{"formula": "Hf2Co", "sg": "I4/mcm", "xc": "GGA-PBEsol", "bulk modulus [GPa]": 143}
{"formula": "Ta2Re4Mo", "sg": "C2/m", "xc": "GGA-PBEsol", "bulk modulus [GPa]": 318}
{"formula": "BaAgSi6", "sg": "P4/mmm", "xc": "r²SCAN", "bulk modulus [GPa]": 72}
{"formula": "TaTi2Si2C5", "sg": "P3m1", "xc": "GGA-PBEsol", "bulk modulus [GPa]": 191}
{"formula": "SnSi5C2", "sg": "Pmm2", "xc": "GFN1-xTB (tight binding)", "remark": "doubtful: it relaxed to a cell whose proportions differ from the given one's by over 8%", "bulk modulus [GPa]": 134}
{"formula": "NbFe2", "sg": "Fd-3m", "xc": "GGA-PBEsol", "bulk modulus [GPa]": 209}
{"formula": "TaIr3", "sg": "I4/mmm", "xc": "GGA-PBEsol", "bulk modulus [GPa]": 352}
{"formula": "KZnN3O6", "sg": "R3", "xc": "SevenNet-l3i5 (machine-learned potential)", "bulk modulus [GPa]": 25}